First-principles data

A pair made of a native O interstitial and substitutional Ge on the La site in hexagonal La₂O₃ (P3̄m1, trigonal) (0 charge state, S = 1/2, symmetry close to C1) was studied in PBEsol on HSE06 geometries (remark: this charge is never the stable one), where its combined contribution of all germanium atoms to the net spin magnetisation equals 0.00 electrons, its combined contribution of all lanthanum atoms to the net spin magnetisation equals 0.01 electrons and its combined contribution of all oxygen atoms to the net spin magnetisation equals 0.99 electrons.
Mn at a substitutional site in Ge (q = -1, S = 2, approximately Cs symmetry, experimental lattice) was studied in r2SCAN on HSE06 geometries, where its combined contribution of all germanium atoms to the net spin magnetisation equals -0.25 electrons and its combined contribution of all manganese atoms to the net spin magnetisation equals 4.25 electrons.
Pt on Ge's site in rutile GeO2 (P42/mnm) (charge +1, spin 1/2, about D2h symmetry) was studied in PBEsol on HSE06 geometries, where its combined contribution of all germanium atoms to the net spin magnetisation equals -0.01 electrons, its combined contribution of all oxygen atoms to the net spin magnetisation equals 0.69 electrons and its combined contribution of all platinum atoms to the net spin magnetisation equals 0.32 electrons.